Task: estimate the PBE result for an ultrathin sheet of InS.
Answer: ionization potential 6.35 eV